{"formula": "V4WRu", "sg": "Cmmm", "case": "(100) surface, 8.4 Å film", "xc": "optB88-vdW", "remark": "doubtful: it includes the strain energy of another functional's geometry", "surface energy [J/m2]": 2.97}
{"formula": "ZrWO4", "sg": "I4_1/amd", "case": "Nb_Zr, substitution level 1/4", "xc": "PBEsol", "density of states within about 0.4 eV of the Fermi level [states/eV per atom]": 0.778}
{"formula": "(100) Ru4Rh5 surface", "sg": "I4/mmm", "case": "8.0 Å thick", "xc": "PBEsol", "density of states within about 0.2 eV of the Fermi level [states/eV per atom]": 1.288}
{"formula": "LaY2AlC", "sg": "P4/mmm", "case": "neutral Al_La, 40 atoms/cell", "xc": "HSE12s", "density of states within about 0.4 eV of the Fermi level [states/eV per atom]": 0.339}
{"formula": "Na2ScCrSe4", "sg": "P2/m", "case": "neutral V_Na (site 1 of 2), supercell size: 32 atoms, reference: pure elements", "xc": "r2SCAN", "formation energy [eV]": 2.67}
{"formula": "CdO", "sg": "Fm-3m", "case": "Ni substituting for Cd, 1 in 16", "xc": "AM05", "density of states within about 0.4 eV of the Fermi level [states/eV per atom]": 0.220, "spin polarisation near the Fermi level [%]": -30.29, "net spin moment of the cell [μB]": 2.179, "largest spin moment on one atom [μB]": 1.552}
{"formula": "HfAu2Al", "sg": "P6_3/mmc", "xc": "r2SCAN+SOC", "calculated band gap [eV]": 0.00}
{"formula": "Ti3VWC5", "sg": "R3m", "case": "neutral Vac_V, supercell size: 40 atoms, reference: pure elements", "xc": "SCAN+rVV10", "remark": "doubtful: it includes the strain energy of another functional's geometry", "formation energy [eV]": 4.83}
{"formula": "ErVO4", "sg": "I41/a", "case": "(001) surface, 11.0 Å film", "xc": "PBEsol", "remark": "doubtful: the run may have ended in a false, metastable or unconverged electronic or spin state", "ionization potential [eV]": 6.93}
{"formula": "Ca3La6B2CSn3", "sg": "C2/m", "xc": "r2SCAN", "volume [Å³/atom]": 28.4}
{"formula": "TiVWMn", "sg": "F-43m", "case": "Cr substituting for Mn, 1 in 8", "xc": "r2SCAN-L", "remark": "doubtful: it includes the strain energy of another functional's geometry", "substitution energy [eV]": 0.41}
{"formula": "AgAu3Sn", "sg": "Cm", "xc": "r2SCAN", "volume [Å³/atom]": 18.6}